Calculated properties

bare Ru(0001), band of the skeletal bend at C bonded to O, two Ru and W (mixed with the skeletal bend at C bonded to O and W; skeletal bend at W bonded to five C and four Ru; the highest in wavenumber of 3 such; one mode per cell) at the reacting site before the step W(CO)5* → W(CO)4* + CO* (earlier: W(CO)6 dissociates at its bond to CO), 1.0 nm² cell; GGA-PBEsol (remark: not checked against measurements); infrared intensity I$_{⊥}$ (per cell, field perpendicular to the surface plane) 23 km/mol
ordered Ga$_{0.125}$Al$_{0.875}$N (Cm, No. 8), substitutional Re on the Al site, ordered-alloy cell, site 4b, N coordination number 4, mean interatomic distance to these N atoms 1.89 Å; DD-RSH-CAM; zero-phonon transition energy for electron capture by the q = +2 defect 3.16 eV; reorganization energy for electron capture by the q = +2 defect 0.72 eV; mean phonon energy ħω for electron capture at q = +2 88 meV; Huang–Rhys factor S (lower bound, electron capture, q = +2) 8.2; classical barrier height E$_{b}$ for radiationless electron capture at defect charge +2 2.07 eV; PL peak position for radiative electron capture by the +2 charge state 2.44 eV
SiHCl2 adsorbed on Si-terminated NbSi2(10-12) precovered with 3.9 N(CH3)2 per nm², 1.53 nm² cell; RPBE//rev-vdW-DF2 (remark: the same calculation in rev-vdW-DF2 missed its lab check on clean surfaces; the surface itself rearranges; the layer rearranges into a higher form than its reference, and a lower one may exist); E$_{form}$ (ref. HCl(g), SiH$_{4}$(g), H$_{2}$(g)) -0.02 eV; adsorption energy difference from the bare surface (positive if weaker) 1.54 eV
α-cristobalite SiO2(101) with 4.9 single silanols per nm², reaction O-Ga(NMe2)2* + NH3 → O-Ga(NH2)(NMe2)* + HNMe2 (co-reactant's ligand exchange; following O-H* + Ga(NMe2)3 → O-Ga(NMe2)2* + HNMe2; the grafted Ga is bonded to one O and one OH of the surface), 1.63 nm² cell; HSE06-D3(BJ)//r²SCAN+rVV10 with a ωB97M-V cluster correction (remark: not checked against measurements; includes a rearrangement of the surface); energy of adsorption of the unreacted species (exothermic taken as negative) -0.86 eV
rutile SnO2 (P42/mnm), Ni on Sn's site, in its lowest form at each charge; HSE (remark: the supercell may bias an open shell's anisotropy; not checked against measurements); ΔE^f (q = -2, E$_{F}$ = E$_{v}$, hydrostatic, ΔV/V$_{0}$ = -1.5%) 23 meV; ΔE^f (q = -2, E$_{F}$ = E$_{v}$, hydrostatic, ΔV/V$_{0}$ = +1.5%) -31 meV; formation enthalpy change of the defect in charge state -2 with -2% equibiaxial strain in the (001) plane, Fermi energy at the valence-band edge 68 meV; formation enthalpy change of the defect in charge state -2 with +2% equibiaxial strain in the (001) plane, Fermi energy at the valence-band edge -96 meV; ΔE$_{f}$ (q = -2, E$_{F}$ = E$_{VBM}$) at -1% strain under uniaxial stress along [100] 13 meV; ΔE$_{f}$ (q = -2, E$_{F}$ = E$_{VBM}$) at +1% strain under uniaxial stress along [100] -6 meV
a-In–Ga–Zn–O with cation ratio In:Ga:Zn = 2:3:1, O atom (neighbours Zn at 1.96 Å (which has 4 O), Ga at 2.03 Å (5 O), In at 2.11 Å (6 O), In at 2.33 Å (6 O)), defect-free, melt-quenched sample 6; HSE06 ΔSCF on r²SCAN geometries (remark: not checked against measurements; a learned potential made the glass); O 1s chemical shift in binding energy, referenced to the average of all O sites in the defect-free film 0.10 eV
amorphous In-Ga-Zn oxide (In:Ga:Zn = 3:1:1), O atom (bonded to 2 In, 1 Ga and 1 Zn; 2.84 Å from the defect) at interstitial H (charge -1; as H on metal; nearest metals Zn at 1.6 Å, In at 2.0 Å, In at 2.7 Å, Ga at 3.1 Å and In at 3.4 Å); r²SCAN (remark: such values missed their lab check; a learned potential made the glass; usually not the lowest form at this charge); ¹⁷O quadrupole coupling C_Q (eQV_zz/h) -3.46 MHz; electric field gradient asymmetry parameter 0.41
gas-phase dissociation Cu(Me-amd)2 → Cu(Me-amd) + Me-amd, Me-amd: N,N'-dimethylacetamidinato; r²SCAN-D4//ωB97X-D3(BJ) (remark: not checked against measurements); 0 K bond dissociation energy 3.07 eV
hexagonal La2O3 (P-3m1), Bi on La's site, net spin 0 μB at charge +2 and 1 μB at charge +1; r²SCAN (remark: one charge is never the lowest (negative U); one vibration describes it poorly; such values missed their lab check); 1D effective phonon energy ħΩ, charge +2, +2/+1 CCD 24 meV; S (q = +1, from the q = +2 geometry) 48; 1D effective phonon energy ħΩ, charge +1, +2/+1 CCD 27 meV; full width at half maximum of the emission band at 0 K for electron capture at charge +2 0.42 eV
O-covered Nb(110) at a coverage of 4.3 O atoms/nm², starting from the clean surface, surface area of 0.92 nm² per cell; r²SCAN+rVV10 (remark: this method missed its lab check on level shifts); WF 4.31 eV; Φ(modified) − Φ(unmodified) -0.38 eV
amorphous InGaZnO4 with 6.9 OH per nm², reaction O-H* + O-Zr(C5H5)(NMe2)2* → (O)2Zr(C5H5)(NMe2)* + HNMe2 (later ligand exchange; following O-H* + ZrCp(NMe2)3 → O-Zr(C5H5)(NMe2)2* + HNMe2; the grafted Zr is bonded to two O of the surface), 1.16 nm² cell; RPBE//r²SCAN+rVV10 (remark: r2SCAN+rVV10 missed its lab check on barriers; a higher saddle may lie on the way; may be largely strain; one patch of a glass that a learned potential made; the path ends above the lowest product, and the step's own rise may be far lower); E$_{a}$,overall incl. desorption (largest energy increase from any state to a later one) 1.32 eV
gaseous Al(acac)3, name: tris(acetylacetonato)aluminium; binary-encounter-Bethe (BEB) theory on Hartree-Fock orbitals with an ωB97M-V threshold (remark: this method missed its lab check); maximum total EI cross section 44.4 Å²